- C9H11BO4 (P-1): r2SCAN+rVV10 conduction-band density-of-states effective mass 5.5 m_e, conduction-band effective DOS at 300 K 3.2e+20 cm⁻³, energy separation between the two lowest conduction bands 0.00 eV, hole effective mass mp* 8.9 m_e, density of states effective mass of holes 11 m_e, Nv at 300 K 9.4e+20 cm⁻³
- Li3YSc2Se6 (C2/m): DFT (r2SCAN) conduction-band density-of-states effective mass 1.3 m_e, conduction-band effective DOS at 300 K 3.8e+19 cm⁻³, energy separation between the two lowest conduction bands 0.29 eV, hole effective mass mp* 0.79 m_e, density of states effective mass of holes 2.2 m_e, Nv at 300 K 8.1e+19 cm⁻³
- Rb3KAg2H6 (P-3m1): DFT (r2SCAN) conduction-band density-of-states effective mass 2.0 m_e, conduction-band effective DOS at 300 K 6.9e+19 cm⁻³, energy separation between the two lowest conduction bands 1.10 eV, hole effective mass mp* 4.9 m_e, density of states effective mass of holes 10 m_e, Nv at 300 K 8e+20 cm⁻³
- SrY2S4 (Pnma): DFT (r2SCAN) conduction-band density-of-states effective mass 0.64 m_e, conduction-band effective DOS at 300 K 1.3e+19 cm⁻³, energy separation between the two lowest conduction bands 0.24 eV, hole effective mass mp* 1.0 m_e, density of states effective mass of holes 1.4 m_e, Nv at 300 K 4.4e+19 cm⁻³
- Ba3Lu2O6 (I4/mmm): DFT (r2SCAN) conduction-band density-of-states effective mass 2.1 m_e, conduction-band effective DOS at 300 K 7.6e+19 cm⁻³, energy separation between the two lowest conduction bands 2.05 eV, hole effective mass mp* 1.9 m_e, density of states effective mass of holes 6.8 m_e, Nv at 300 K 4.4e+20 cm⁻³
- Na2USnTe4 (P2/m): r2SCAN+rVV10 conduction-band density-of-states effective mass 3.7 m_e, conduction-band effective DOS at 300 K 1.8e+20 cm⁻³, energy difference from the first conduction band to the next with the same spin 0.18 eV, energy distance to the bottom of the conduction band of opposite spin 1.04 eV, hole effective mass mp* 0.48 m_e, density of states effective mass of holes 0.48 m_e
- CaAl2Sb2O7 (R32): DFT (r2SCAN) conduction-band density-of-states effective mass 3.5 m_e, conduction-band effective DOS at 300 K 1.6e+20 cm⁻³, energy separation between the two lowest conduction bands 1.35 eV, hole effective mass mp* 2.4 m_e, density of states effective mass of holes 2.5 m_e, Nv at 300 K 9.9e+19 cm⁻³
- GeB3 (Imma): DFT (r2SCAN) conduction-band density-of-states effective mass 1.6 m_e, conduction-band effective DOS at 300 K 4.9e+19 cm⁻³, energy separation between the two lowest conduction bands 0.41 eV, hole effective mass mp* 0.95 m_e, density of states effective mass of holes 2.1 m_e, Nv at 300 K 7.4e+19 cm⁻³
- MgSeO3·2H2O (P21/c): DFT (r2SCAN) conduction-band density-of-states effective mass 2.4 m_e, conduction-band effective DOS at 300 K 9.4e+19 cm⁻³, energy separation between the two lowest conduction bands 0.04 eV, hole effective mass mp* 7.4 m_e, density of states effective mass of holes 6.2 m_e, Nv at 300 K 3.9e+20 cm⁻³
- SbPO2Cl6 (P21/c): r2SCAN+rVV10 conduction-band density-of-states effective mass 2.0 m_e, conduction-band effective DOS at 300 K 7e+19 cm⁻³, energy separation between the two lowest conduction bands 0.02 eV, hole effective mass mp* 6.3 m_e, density of states effective mass of holes 7.0 m_e, Nv at 300 K 4.7e+20 cm⁻³
- BaYCuTe3 (Cmcm): r2SCAN+rVV10 conduction-band density-of-states effective mass 0.58 m_e, conduction-band effective DOS at 300 K 1.1e+19 cm⁻³, energy separation between the two lowest conduction bands 0.39 eV, hole effective mass mp* 0.47 m_e, density of states effective mass of holes 0.53 m_e, Nv at 300 K 9.7e+18 cm⁻³
- Ba2LaBiO6 (R-3): DFT (r2SCAN) conduction-band density-of-states effective mass 1.1 m_e, conduction-band effective DOS at 300 K 3.1e+19 cm⁻³, energy separation between the two lowest conduction bands 3.25 eV, hole effective mass mp* 3.7 m_e, density of states effective mass of holes 15 m_e, Nv at 300 K 1.5e+21 cm⁻³
- Rb3La3PaSe8 (R-3m): r2SCAN+rVV10 conduction-band density-of-states effective mass 1.4 m_e, conduction-band effective DOS at 300 K 4e+19 cm⁻³, energy difference from the first conduction band to the next with the same spin 0.06 eV, density of states effective mass of holes 16 m_e, Nv at 300 K 1.6e+21 cm⁻³, energy separation to the next valence band of the same spin 1.85 eV
- Ba3Hf2ZrO9 (P-3m1): DFT (r2SCAN) conduction-band density-of-states effective mass 1.5 m_e, conduction-band effective DOS at 300 K 4.4e+19 cm⁻³, energy separation between the two lowest conduction bands 0.00 eV, hole effective mass mp* 2.1 m_e, density of states effective mass of holes 6.9 m_e, Nv at 300 K 4.5e+20 cm⁻³
- CsLaSeS (R3m): r2SCAN+rVV10 conduction-band density-of-states effective mass 1.4 m_e, conduction-band effective DOS at 300 K 4.1e+19 cm⁻³, energy separation between the two lowest conduction bands 1.24 eV, hole effective mass mp* 1.4 m_e, density of states effective mass of holes 2.6 m_e, Nv at 300 K 1e+20 cm⁻³
- AgC2N3 (P3121): r2SCAN+rVV10 conduction-band density-of-states effective mass 1.3 m_e, conduction-band effective DOS at 300 K 3.7e+19 cm⁻³, energy separation between the two lowest conduction bands 0.38 eV, hole effective mass mp* 4.5 m_e, density of states effective mass of holes 8.9 m_e, Nv at 300 K 6.6e+20 cm⁻³
- RbPbAsO4 (P21/m): DFT (r2SCAN) conduction-band density-of-states effective mass 2.9 m_e, conduction-band effective DOS at 300 K 1.2e+20 cm⁻³, energy separation between the two lowest conduction bands 0.07 eV, hole effective mass mp* 4.7 m_e, density of states effective mass of holes 10 m_e, Nv at 300 K 7.9e+20 cm⁻³
- KBaAs (P63/mmc): r2SCAN+rVV10 conduction-band density-of-states effective mass 0.58 m_e, conduction-band effective DOS at 300 K 1.1e+19 cm⁻³, energy separation between the two lowest conduction bands 0.34 eV, hole effective mass mp* 0.27 m_e, density of states effective mass of holes 0.33 m_e, Nv at 300 K 4.7e+18 cm⁻³
- Li2CoI4 (I-42m): r2SCAN+U+rVV10 conduction-band density-of-states effective mass 12 m_e, conduction-band effective DOS at 300 K 1e+21 cm⁻³, energy difference from the first conduction band to the next with the same spin 0.00 eV, hole effective mass mp* 2.3 m_e, density of states effective mass of holes 2.7 m_e, Nv at 300 K 1.1e+20 cm⁻³
- Si2C3H6Cl4 (P-1): r2SCAN+rVV10 conduction-band density-of-states effective mass 2.3 m_e, conduction-band effective DOS at 300 K 8.8e+19 cm⁻³, energy separation between the two lowest conduction bands 0.13 eV, hole effective mass mp* 3.9 m_e, density of states effective mass of holes 4.8 m_e, Nv at 300 K 2.7e+20 cm⁻³
- K6ZnS4 (P63mc): r2SCAN+rVV10 conduction-band density-of-states effective mass 0.42 m_e, conduction-band effective DOS at 300 K 6.9e+18 cm⁻³, energy separation between the two lowest conduction bands 1.29 eV, hole effective mass mp* 3.4 m_e, density of states effective mass of holes 4.4 m_e, Nv at 300 K 2.3e+20 cm⁻³
- Li2CaNiF6 (R3): r2SCAN+U conduction-band density-of-states effective mass 34 m_e, conduction-band effective DOS at 300 K 5e+21 cm⁻³, energy difference from the first conduction band to the next with the same spin 0.00 eV, energy distance to the bottom of the conduction band of opposite spin 1.03 eV, hole effective mass mp* 29 m_e, density of states effective mass of holes 29 m_e
- CsRbAg2Br4 (P4/mmm): r2SCAN+rVV10 conduction-band density-of-states effective mass 0.38 m_e, conduction-band effective DOS at 300 K 5.8e+18 cm⁻³, energy separation between the two lowest conduction bands 1.52 eV, hole effective mass mp* 0.62 m_e, density of states effective mass of holes 1.7 m_e, Nv at 300 K 5.7e+19 cm⁻³
- SnMoF6 (P-1): r2SCAN+U conduction-band density-of-states effective mass 21 m_e, conduction-band effective DOS at 300 K 2.4e+21 cm⁻³, energy difference from the first conduction band to the next with the same spin 1.07 eV, hole effective mass mp* 3.0 m_e, density of states effective mass of holes 3.1 m_e, Nv at 300 K 1.3e+20 cm⁻³